Calculated properties

According to RPBE, the fcc Al(111) / Si-terminated fluorite NiSi2(111) junction (layers listed bottom to top, 13:7 commensurate supercell, up to 0.5% strain, close-packed directions misaligned by 5° between successive crystals) (remark: the same calculation in r2SCAN missed its lab check; an idealized interface) has a W_adh, NiSi2 on Al of 1.22 J m-2.
At the harmonic transition-state theory on rev-vdW-DF2 level, the formation of 2 O* from O2* on the Si-terminated (112) facet of tetragonal MoSi2 initially covered by 12.1 O adatoms per nm² (1.24 nm² surface supercell) (remark: this method missed its lab check on clean surfaces' barriers; the surface itself rearranges; the layer rearranges into a higher form than its reference, and a lower one may exist; the layer has a lower arrangement that the search missed; may include a further rebuilding of the surface; the path may rise further; only an estimate, as no saddle converged) shows a log10(k_rev/s⁻¹) at 300 °C, per site at unit coverages of -22.1.
According to ωB97X-D3(BJ), gaseous ZnPh (name: phenylzinc) has a ZPE of 2.454 eV.
According to HSE06 (partly with r²SCAN force constants) + T-matrix and Boltzmann transport, Y on Ga's site in β-Ga2O3 [C2/m] (octahedral Ga site, neutral, 1e20 defects/cm³, averaged over directions) (remark: the same calculation in r2SCAN missed its lab check) has a lattice thermal conductivity at 300 K with a boundary scattering length of 20 nm of 5.11 W/(m K), a lattice thermal conductivity at 300 K with a boundary scattering length of 100 nm of 7.81 W/(m K) and a lattice thermal conductivity at 300 K with a boundary scattering length of 1000 nm of 11.5 W/(m K).
According to DFT (r2SCAN), host Zn-O bond close to the interface of an amorphous HfO2 film on amorphous InGa3Zn2O8 (0.2 Å into the amorphous InGa3Zn2O8 from interface 2, total charge 0, reaction: Zn-O + H2 → Zn-H + H-O) (remark: one path at one site in one model; not checked against measurements) has a forward activation energy of 0.12 eV, an Ea,rev of 0.72 eV and a reaction energy of -0.61 eV.
At the hybrid DFT (HSE06) level, a C dangling bond on a top-layer C_Si antisite back-bonded to three C atoms near the polar-face SiO2/4H-SiC interface (model 4) (0.9 Å into the 4H-SiC from interface 1, the Si face, (0001), of 4H-SiC against SiO2, total charge +1, reaction: C-H + H in a bond of the channel → bare C + H2) (remark: one path at one site in one model; the bonds that change differ from those named; this method missed its lab check) shows an energy of the transition state relative to the neutral dangling bond alone, H2 in the gas and a hole at the valence edge of 4H-SiC of -0.46 eV and an energy of the final state relative to the neutral dangling bond alone, H2 in the gas and a hole at the valence edge of 4H-SiC of -1.31 eV.
According to r²SCAN+rVV10//rev-vdW-DF2, C2H5(a) → CH3(a) + CH2(a) on the molybdenum (110) surface (remark: not checked against measurements) has a ΔE of reaction with adsorbates at infinite separation of -0.49 eV.
According to optB86b-vdW, an antiparallel bilayer of HfSe2 in AbC AcB stacking (at -4% biaxial strain, sites lettered from the bottom, anions in capitals) (remark: not checked against measurements; rough, as the gap is nearly or fully closed; sensitive to the choice of valence shells) has a spacing of the atomic planes bounding the van der Waals gap of 3.107 Å.
At the r²SCAN ΔSCF on r²SCAN+rVV10 geometries level, an O atom (in C7H9O2Si; bonded to H and Si; accepting an H bond from O) of the adsorbed product of the step O-SiPh(OMe)2* + H2O → O-SiPh(OH)(OMe)* + MeOH (earlier: SiPh(OMe)3 binds at O-H and loses OMe as MeOH) on amorphous SiO2 with 4.1 OH per nm² (coverage 0.69 per nm²) (remark: its lab check passed, but had no case like this; one small patch, and a learned potential made the glass; the surface is metastable, as it has a lower form; the product may have lower forms) shows a binding energy Eb of the oxygen 1s level with respect to the vacuum level of the surface without adsorbates (calibrated to one measured line) of 539.10 eV, an oxygen 1s core-electron binding energy shift (ΔCEBE) from the same level in the substrate of 0.89 eV, an O 1s initial-state shift vs. the substrate line of 0.35 eV and a ΔBE_final(O 1s) vs. substrate peak of 0.54 eV.
According to RPBE, Pt segregant at the N-terminated Cu(111)/TiN(111) coincidence interface (area per solute 0.66 nm², supercell with 4:3 surface cells, rotation angle 30°, in-plane strains in TiN of -2.4% and -2.4%) (remark: the same calculation in r2SCAN missed its lab check; an idealized interface, with no sites tried inside the TiN) has a Rice-Wang embrittlement energy per solute atom, signed negative for embrittlers and positive for cohesion enhancers, solute ending up on the Cu fracture surface of -0.06 eV.
At the optB88-vdW//rev-vdW-DF2 level, the elementary step P2* → 2P* on the Ir(111) surface (remark: not checked against measurements) shows a ΔE of reaction with adsorbates at infinite separation of -1.22 eV.
At the CCSD(T)//ωB97X-D3(BJ) level, the gas-phase abstraction pathway from Al(CH3)3 + CH3 to Al(CH2)(CH3)2 + CH4 (remark: the same calculation in ωB97M-V missed its lab check on activation energies) shows a ΔH‡(298 K) relative to separated reactants on the doublet surface of 47.0 kJ/mol.